{"compound": "Li3NiGa2", "space_group": "I4_1/amd", "method": "DFT (r2SCAN)", "theoretical density [g/cm^3]": 4.61, "decomposition energy (negative if stable) [meV/atom]": 16, "cohesive energy E_c [eV per atom]": 2.83, "N(E_F) [per eV per atom]": 0.35}
{"compound": "Ca2NI", "space_group": "R-3m", "method": "DFT (PBE)", "theoretical density [g/cm^3]": 3.97, "decomposition energy (negative if stable) [meV/atom]": -63, "cohesive energy E_c [eV per atom]": 3.77}
{"compound": "VMnRh2", "space_group": "Fm-3m", "method": "DFT (PBE)", "theoretical density [g/cm^3]": 9.29, "decomposition energy (negative if stable) [meV/atom]": 106, "cohesive energy E_c [eV per atom]": 5.41, "N(E_F) [per eV per atom]": 1.09}
{"compound": "KBaBi", "space_group": "P-62m", "method": "r2SCAN+rVV10", "theoretical density [g/cm^3]": 5.08, "decomposition energy (negative if stable) [meV/atom]": 59, "cohesive energy E_c [eV per atom]": 2.78}
{"compound": "SrBiCuS3", "space_group": "Cmcm", "method": "r2SCAN+rVV10", "theoretical density [g/cm^3]": 5.66, "cohesive energy E_c [eV per atom]": 4.05}
{"compound": "LiAlS2", "space_group": "R-3m", "method": "r2SCAN+rVV10", "theoretical density [g/cm^3]": 2.59, "decomposition energy (negative if stable) [meV/atom]": 48, "cohesive energy E_c [eV per atom]": 4.30}
{"compound": "Cs2HgOBr2", "space_group": "C2/m", "method": "r2SCAN+rVV10", "theoretical density [g/cm^3]": 5.42, "decomposition energy (negative if stable) [meV/atom]": 48, "cohesive energy E_c [eV per atom]": 2.83}
{"compound": "half-Heusler YPdBi", "space_group": "F-43m", "method": "r2SCAN+rVV10", "theoretical density [g/cm^3]": 9.09, "decomposition energy (negative if stable) [meV/atom]": -134, "cohesive energy E_c [eV per atom]": 4.82}
{"compound": "CrVO4", "space_group": "I41md", "method": "r2SCAN+U", "theoretical density [g/cm^3]": 4.72, "decomposition energy (negative if stable) [meV/atom]": 51}
{"compound": "SrZrO3 (strontium zirconium trioxide)", "space_group": "Imma", "method": "r2SCAN+U", "theoretical density [g/cm^3]": 5.41, "decomposition energy (negative if stable) [meV/atom]": -34, "expt.": "SrZrO3 (perovskite, Pnma): density = 5.458 g/cm³ (from unit-cell volume)"}
{"compound": "TlCl2", "space_group": "I4_1/a", "method": "r2SCAN+rVV10", "theoretical density [g/cm^3]": 4.99, "decomposition energy (negative if stable) [meV/atom]": 10, "cohesive energy E_c [eV per atom]": 2.70, "expt.": "density = 4.64 g/cm³ (scheelite type)"}
{"compound": "Tl2ZnCrF6", "space_group": "P4/mmm", "method": "r2SCAN+U", "theoretical density [g/cm^3]": 7.26, "decomposition energy (negative if stable) [meV/atom]": 40}
{"compound": "Ag2GeTe3", "space_group": "Cmc2_1", "method": "r2SCAN+rVV10", "theoretical density [g/cm^3]": 6.04, "decomposition energy (negative if stable) [meV/atom]": 19, "cohesive energy E_c [eV per atom]": 3.03}
{"compound": "MnFeO3", "space_group": "P-1", "method": "r2SCAN+U", "theoretical density [g/cm^3]": 5.17, "decomposition energy (negative if stable) [meV/atom]": 20, "expt.": "MnFeO3 (bixbyite, Ia-3): density = 4.945 g/cm³"}
{"compound": "CdTe (cadmium(II) telluride)", "space_group": "P4/nmm", "method": "r2SCAN+rVV10", "theoretical density [g/cm^3]": 6.41, "decomposition energy (negative if stable) [meV/atom]": 112, "cohesive energy E_c [eV per atom]": 2.32, "expt.": "CdTe (F-43m): cohesive energy = 2.06 eV per atom (heats of formation); CdTe (cubic, F-43m): density = 5.86 g/cm³"}
{"compound": "CsZn2AlTe4", "space_group": "Ama2", "method": "DFT (PBE)", "theoretical density [g/cm^3]": 4.39, "decomposition energy (negative if stable) [meV/atom]": 20, "cohesive energy E_c [eV per atom]": 2.62}